First-principles data

GGA-PBEsol predicts that a (100)-oriented surface of CaCo₂SiP [I4mm, tetragonal] (thickness t = 5.7 Å) has a γ_surf of 1.85 J/m2.
r²SCAN gives a (010)-oriented surface of Ca₅MgS₆ [C2/m, monoclinic] (thickness t = 11.8 Å) a γ_surf of 1.00 J/m2.
MACE-MPA-0 (machine-learned potential) gives a (001)-oriented surface of VNbO₄ [P2/c, monoclinic] (thickness t = 5.0 Å) a γ_surf of 0.97 J/m2.
PET-MAD-S 1.6 (machine-learned potential) predicts that a (112̄0)-oriented surface of SrAuAs [P6₃/mmc, hexagonal] (thickness t = 8.9 Å) has a γ_surf of 0.78 J/m2.
r²SCAN+SOC predicts that a (100)-oriented surface of Ta₅Au [Cmmm, orthorhombic] (thickness t = 5.1 Å) (remark: doubtful: it includes the strain energy of another functional's geometry) has a γ_surf of 2.81 J/m2.
r²SCAN gives the (110) surface of Co2Ni2GeSi3 [Fmm2] (11.0 Å film) (remark: doubtful: it includes the strain energy of another functional's geometry) a γ_surf of 1.26 J/m2.
EAM (force field) gives the (110) surface of W2Pt3Pd [Pmm2] (4.5 Å film) a γ_surf of 1.98 J/m2.
LDA predicts that a (112̄0)-oriented surface of MgCdSe₂ [R3̄m, rhombohedral] (thickness t = 7.9 Å) (remark: doubtful: it includes the strain energy of another functional's geometry) has a γ_surf of 0.70 J/m2.
GGA-PBEsol predicts that a (001)-oriented surface of lambda-MnO₂ (thickness t = 4.0 Å) (remark: not the ground state) has a γ_surf of 1.08 J/m2.
r²SCAN predicts that a (110)-oriented surface of ScW [P4/nmm, tetragonal] (thickness t = 9.1 Å) has a γ_surf of 1.84 J/m2.
LDA gives a (100)-oriented surface of Sc₅Co₂In₄ [Pbam, orthorhombic] (thickness t = 11.2 Å) (remark: doubtful: it includes the strain energy of another functional's geometry) a γ_surf of 1.43 J/m2.
MS-B86bl predicts that a (0001)-oriented surface of Mg₂RuSn [P6₃/mmc, hexagonal] (thickness t = 8.6 Å) (remark: doubtful: it includes the strain energy of another functional's geometry) has a γ_surf of 0.91 J/m2.
rMS-RPBEl gives the (11-20) surface of In3Al2N2P3 [R3m] (7.6 Å film) (remark: doubtful: it includes the strain energy of another functional's geometry) a γ_surf of 0.64 J/m2.
SevenNet-0 (machine-learned potential) gives a (110)-oriented surface of V₄Co₅ [I4/mmm, tetragonal] (thickness t = 10.7 Å) a γ_surf of 2.50 J/m2.
PET-MAD-S 1.6 (machine-learned potential) predicts that the (100) surface of Pd8Te [I4/mmm] (8.3 Å film) has a γ_surf of 1.56 J/m2.
rMS-RPBEl predicts that the (001) surface of Pd5AuAl6 [P2/m] (19.5 Å film) (remark: doubtful: it includes the strain energy of another functional's geometry) has a γ_surf of 1.30 J/m2.
PBEsol+U gives a (112̄0)-oriented surface of KPrTe₂ [R3̄m, rhombohedral] (thickness t = 4.6 Å) (remark: doubtful: it includes the strain energy of another functional's geometry) a γ_surf of 0.10 J/m2.
r²SCAN predicts that the (11-20) surface of RuRh3Co2 [P3m1] (6.6 Å film) has a γ_surf of 2.54 J/m2.
MACE-MPA-0 (machine-learned potential) gives a (110)-oriented surface of cubic Cs₂AgFeCl₆ (thickness t = 10.7 Å) (remark: not the ground state) a γ_surf of 0.14 J/m2.
HSE06 predicts that a (110)-oriented surface of RhInBi [F4̄3m, cubic] (thickness t = 20.5 Å) (remark: doubtful: it includes the strain energy of another functional's geometry) has a γ_surf of 0.79 J/m2.
PET-OMat-S (machine-learned potential) gives the (010) surface of VMo [Pmmn] (13.0 Å film) a γ_surf of 2.68 J/m2.
HSE06 predicts that a (110)-oriented surface of Hf₄ZrC₅ [I4/mmm, tetragonal] (thickness t = 6.9 Å) (remark: doubtful: it includes the strain energy of another functional's geometry) has a γ_surf of 1.85 J/m2.
r²SCAN predicts that a (110)-oriented surface of FeSi₂ [P4/mmm, tetragonal] (thickness t = 11.4 Å) has a γ_surf of 1.83 J/m2.
PET-MAD-S 1.6 (machine-learned potential) gives a (001)-oriented surface of Nb₅GaSn₂ [C2/c, monoclinic] (thickness t = 11.5 Å) a γ_surf of 1.98 J/m2.